Simulation summary

Crystal	Symmetry	Case	Theory	Remark	Result
hexagonal TaN (tantalum mononitride)	No. 187	free-standing [2-1-10] nanowire (d = 0.43 nm), wire stoichiometry Ta2N2, 4 atoms in the 1D unit cell	DFT (r2SCAN)	magnetic here, unlike the bulk, perhaps spuriously	density of states at the Fermi level 0.270 states/(eV atom)
bare Pt(111)	-	reaction HfCpCl3 → HfCl3* + C5H5* (HfCpCl3 = trichloro(cyclopentadienyl)hafnium), 1.07 nm² cell, gas at 10 Pa	transition-state theory on rev-vdW-DF2//r2SCAN+rVV10	this method missed its lab check on sticking probabilities; a lower path may exist; its electronic state is in doubt; the saddle covers only part of the step; with estimated vibrations	base-10 logarithm of the per-site net rate in s⁻¹ at 150 °C, assuming no competing reactions 4.1; base-10 logarithm of the per-site net rate in s⁻¹ at 250 °C, assuming no competing reactions 4.0; base-10 logarithm of the per-site net rate in s⁻¹ at 350 °C, assuming no competing reactions 3.7; base-10 logarithm of the per-site net rate in s⁻¹ at 450 °C, assuming no competing reactions 3.1
bare W(110)	-	O atom (in CO; bonded to C, and to W of the surface) of reacted tricarbonyl(1,3-cyclohexadiene)ruthenium (split into C8H8O2Ru (on W) and CO (on W)), coverage 0.88 per nm²	r2SCAN ΔSCF on r2SCAN+rVV10 geometries	its lab check passed, but had no case like this; other products may be lower	oxygen 1s electron binding energy below the Fermi level after calibration against a single experimental peak 531.01 eV
dissociative electron ionisation of an isolated InHCl molecule into InH⁺, atomic chlorine and 2 outgoing electrons	-	-	PBE0-D3(BJ)//ωB97X-D3(BJ)	not checked against measurements	thermodynamic threshold (T = 0 K) 10.70 eV
reaction Ti(N(CH3)2)2(Cp)* → Ti(N(CH3)2)(Cp)* + N(CH3)2* on Si-terminated C54-TiSi2(111)	-	-	rev-vdW-DF2	this method missed its lab check	E_a from the adsorbed reactant 0.32 eV
gaseous Pt(C2H4)(CO)3	-	-	PBE0-D3(BJ)	-	d_min(Pt-C), central atom to ligand 1.922 Å; d_max(Pt-C), center to ligand 2.317 Å; IAO atomic charge at the Pt center 0.81 e; Q_Bader of the central Pt 0.30 e
Ti2N	P42/mnm	Li on Ti's site, rich limits set by the pure elements or spontaneous vacancies, ignoring other compounds	RPBE on r2SCAN geometries	not checked against measurements	Li impurity formation energy in the Ti-rich limit, referenced to bulk Li 1.82 eV; Li impurity formation energy in the N-rich limit, referenced to bulk Li 0.05 eV
XeF2 adsorbed on an amorphous Al2O3 surface carrying 7.2 F per nm²	-	coverage 0.90 per nm², reacted: split into Xe (unbound) and 2 × F (on Al), 2 Xe-F bonds opened	rev-vdW-DF2//r2SCAN+rVV10	not checked against measurements; one small patch, and a learned potential made the glass; the surface is metastable, as it has a lower form; other products may be lower	reactive adsorption energy relative to the gas-phase molecule (negative = exothermic) -2.72 eV
clean GaP (110)	-	reaction Bi (adatom) + P (top layer) → Bi (top layer) + P (adatom) (an adatom's exchange into the top layer), in-plane supercell area 1.25 nm²	r2SCAN+rVV10	-	ZPVE correction to the activation barrier -0.02 eV; zero-point vibrational contribution to the energy of reaction -0.02 eV
the gas-phase dissociative electron attachment e⁻ + MgBr(OH) → Mg(OH) + Br⁻	-	-	PBE0-D3(BJ)//ωB97X-D3(BJ)	not checked against measurements	thermodynamic threshold (T = 0 K) 0.82 eV
cleavage of the Al(OSiH3)–Cl bond in gas-phase AlCl(OSiH3)	-	-	B2GP-PLYP-D3(BJ)//ωB97X-D3(BJ)	not checked against measurements	BDE at 0 K 2.96 eV
the reaction NbBr5* → NbBr4* + Br* on Si-terminated NbSi2(10-12)	-	-	rev-vdW-DF2	this method missed its lab check; it probably has a faster way to split	E_a from the adsorbed reactant 0.13 eV; transition-state energy relative to the gas-phase reactant -2.76 eV
bare TiN(100) surface	-	reaction Mo(cht)(CO)3 → Mo(cht)(CO)2* + CO* (Mo(cht)(CO)3 = tricarbonyl(cycloheptatriene)molybdenum) at a full inhibitor layer of butylphosphonic acid (bound by BuPO3H2 → PC4H10O3* + ½ H2; 5.6 per nm²), 1.78 nm² surface unit cell, gas-phase pressure of 10 Pa	transition-state theory on rev-vdW-DF2//r2SCAN+rVV10	not checked against measurements; a surface atom is drawn up, over an unknown barrier; from a constrained structure, not a true saddle; its electronic state is in doubt; with estimated vibrations	Arrhenius activation energy at 250 °C, relative to the adsorbed state 9.33 eV; decadic logarithm of the rate coefficient in s⁻¹ for reaction out of the adsorbed state at 250 °C -79.0; log10 of the reactive sticking coefficient at 250 °C -94.4
amorphous InGaZnO_x (In/Ga/Zn molar ratio 1/1/4)	-	13 non-hydroxyl O atoms (those within 4 Å of the defect) at interstitial H (charge +1; as a hydroxyl; nearest metals Ga at 2.5 Å, Zn at 2.5 Å, Zn at 2.6 Å, Zn at 2.7 Å and In at 2.8 Å)	DFT (r2SCAN)	not checked against measurements; a learned potential made the glass; without the cell's charged background, about 0.2 eV higher per unit of positive charge	site-averaged initial-state O 1s CLBE shift relative to the same sites without the defect 0.07 eV
cubic Mo3Al	No. 223	interstitial H diffusion	r2SCAN+rVV10 on rescaled r2SCAN geometries	not checked against measurements	E_m (3D diffusion, without ZPE) 0.33 eV; 3D diffusion barrier with r2SCAN zero-point correction 0.32 eV
interstitial H in amorphous In-Zn oxide (In:Zn = 1:3)	-	mean over sites	DFT (r2SCAN)	a learned potential made the glass; not checked against measurements; some of its traps are shallow in r2SCAN, and may ionise in a larger cell	energy of a hydroxyl group with two neighbouring trapped electrons, referenced to the hydride (net charge -1) -0.13 eV
low-density a-InGaZnO4 (ρ = 5.24 g/cm³)	-	Zn atom (bonded to 4 O; 3.66 Å from the defect) at an O vacancy holding one H (charge +1; as H on metal; the missing O was bonded to 1 In, 1 Ga and 1 Zn; nearest metals Zn at 1.9 Å, In at 2.2 Å, Zn at 2.7 Å, Ga at 2.9 Å and In at 3.2 Å)	DFT (r2SCAN)	not checked against measurements; a learned potential made the glass; without the cell's charged background, about 0.2 eV higher per unit of positive charge; with the core hole its sign may differ	initial-state Zn 1s binding energy relative to the average for zinc in the defect-free film 0.51 eV; initial-state ΔBE(Zn 1s) vs. the same atom without the defect -0.01 eV
dissociative electron ionisation of an isolated SbCl5 molecule into SbCl4⁺, atomic chlorine and 2 outgoing electrons	-	-	ωB97M-V//ωB97X-D3(BJ)	not checked against measurements	thermodynamic threshold (T = 0 K) 10.59 eV
wurtzite Al0.67Sc0.33N with Ti on 12.5% of the cation sites and compensating vacancies on 4.17% of the cation sites	-	stress-free, one quasi-random Al24Sc16Ti6N48 cell	hybrid DFT (HSE06)	-	basal-plane static dielectric constant at fixed strain 10.46; static dielectric constant along c at fixed strain 20.02
β-silicon nitride	-	Pt at an interstitial site, spin state with total moment 1 μB for defect charge +1 and 0 μB for defect charge 0	DFT (r2SCAN)	the carrier changes its orbital on the way; one vibration describes it poorly; from an extrapolated curve; such barriers missed their lab check, and real ones can be far lower	classical hole trapping barrier from configuration-coordinate potential energy curves, defect charge 0 before capture 0.01 eV
bare Mo(110)	-	reaction MoO2Cl2 → MoOCl2* + O* at a full inhibitor layer of butylamine (bound by BuNH2 → C4H10N* + ½ H2; 5.9 per nm²), less one molecule per cell,, 1.54 nm² cell, gas at 10 Pa	transition-state theory on rev-vdW-DF2//r2SCAN+rVV10	not checked against measurements; from a constrained structure, not a true saddle; the top may be a constrained point on the way into the layer; with estimated vibrations	log10 of the reactive sticking coefficient at 400 °C -1.9
Si2N2O	Cmc21	vacancy of O next to a vacancy of O, charge -1, spin 1/2, about Cs symmetry, nucleus: Si with 3 N at 1.76 to 1.80 Å and 1 Si at 2.44 Å, 2.85 Å from the atom with the most spin, mean of 2 alike	hybrid DFT (HSE06)	the isotropic part lacks core polarization	isotropic hyperfine constant a(²⁹Si) -10.3 MHz; ²⁹Si dipolar hyperfine coupling T (A∥ = a_iso + 2T) -7.95 MHz
hydrogenated amorphous Si network (H12Si108) in which 10% of the atoms are H	-	reaction Si-H + H2 → Si-H + H2 of one molecule with one Si-H bond, at one 1.49 Å bond picked as typical, with the attacked Si bonded to 1 H and 3 Si, and the leaving H to 1 Si	transition-state theory on r2SCAN+rVV10	not checked against measurements; a learned potential made the glass; other bonds change too; may be several orders of magnitude too high; no tunnelling or back reaction	log10 of the reaction rate constant k in s⁻¹ at 25 °C, starting from the molecular precursor state beside the bond -25.2
clean Pt(111) vs. amorphous SiO2 with 4.1 OH/nm²	-	initial uptake of bis(cyclopentadienyl)dihydridomolybdenum with no inhibitor, precursor partial pressure 10 Pa	transition-state theory on r2SCAN+rVV10 (no better than guessing on published processes)	this method missed its lab check on sticking probabilities; first steps on ideal surfaces, not a film's selectivity; one patch of a glass that a learned potential made; the slab has a lower form; this approach missed its lab check on selectivity; uptake on Pt(111) may be too high; uptake on SiO2 may be too high	log10 uptake rate on Pt(111) minus log10 uptake rate on SiO2 at 350 °C 6.5
CH3C(CH)NH2* on Co(0001)	-	-	rev-vdW-DF2	-	nearest surface Co distance from adsorbate C 1.93 Å; nearest surface Co distance from adsorbate N 2.04 Å; longest carbon-carbon bond length in the adsorbate 1.51 Å; C-N bond length of the adsorbed species 1.47 Å
alpha-quartz SiO2	P3221	As on Si's site next to Mg on Si's site, charge 0, spin 1/2, about C1 symmetry, nucleus: Mg with 4 O at 1.81 to 1.92 Å, part of the defect, 1.9 Å from the atom with the most spin	DD-PBE0 on HSE06 geometries	HSE06, which gave the structure, may spread the hole too far	C_Q(²⁵Mg) -18.6 MHz; spin-up minus spin-down electron count in the atom's Voronoi cell -0.010 electrons
ScAl7N8	Cm	Cr on Sc's site, an ordered alloy	DD-RSH-CAM	this method missed its lab check on levels	no-phonon line energy for electron trapping by the defect in charge state +1 3.24 eV; structural relaxation energy after a defect of charge +1 captures an electron 1.01 eV; mean energy of the phonons coupled to electron capture by a center of charge +1 96 meV; lower bound to the Huang-Rhys S factor for electron capture at a centre in charge state +1 10.6; classical barrier for nonradiative electron capture in the +1 charge state 1.24 eV; luminescence peak if a centre of charge +1 captures an electron radiatively 2.23 eV
an O vacancy with added N near the interface of amorphous HfO2 on amorphous InGa3Zn2O8	-	0.2 Å into the amorphous HfO2 from interface 1	DFT (r2SCAN)	one site in one model; one charge is only metastable; the glass itself may hold the carrier; includes a wider rearrangement of the stack; its depth differs with its charge; the same calculation in HSE06 missed its lab check	trap energy E_T − E_V for the +2/+1 transition, with respect to the a-InGa3Zn2O8 valence band 2.45 eV; trap energy E_T − E_V for the +1/0 transition, with respect to the a-InGa3Zn2O8 valence band 2.39 eV
cubic MgO (magnesia)	No. 225	pair made of H at an interstitial site and a missing Mg atom, lowest-energy configuration for each charge state	DFT (r2SCAN)	not checked against measurements	minimum principal component of the elastic dipole tensor, charge state -1, Fermi level at the valence band maximum (positive for expansion) 0.0 eV; median eigenvalue of P_ij for q = -1 and E_F = E_v (positive = lattice expansion) 3.6 eV; largest eigenvalue of the defect force-dipole tensor at charge -1, with the Fermi level at the valence band edge (positive when the defect expands the lattice) 3.6 eV
cubic Cu (copper)	No. 225	complex of an interstitial N atom and a substitutional S_Cu defect, 108-site cell, 2.74 Å separation, no common host neighbours, N with 5 Cu neighbours	RPBE on rescaled r2SCAN geometries	not checked against measurements	binding energy (positive for attraction) -0.138 eV
amorphous Ga-Zn oxide (Ga:Zn = 1:2)	-	Ga atom (bonded to 4 O; 3.87 Å from the defect) at an O vacancy (charge +2; the missing O was bonded to 2 Ga and 2 Zn; nearest metals Ga at 2.1 Å, Zn at 2.4 Å, Zn at 2.8 Å, Ga at 3.0 Å and Zn at 3.4 Å)	DFT (r2SCAN)	such values missed their lab check; a learned potential made the glass; includes a lasting rearrangement of the glass	nuclear quadrupole coupling constant C_Q of ⁷¹Ga -16.5 MHz; EFG asymmetry parameter η 0.80
single Cu atom on freestanding pristine hexagonal bilayer SiO2	-	-	RPBE on r2SCAN+rVV10 geometries	not checked against measurements; a trap on the path costs more to leave	ΔE‡ for passage through the sheet, relative to the landing site 0.51 eV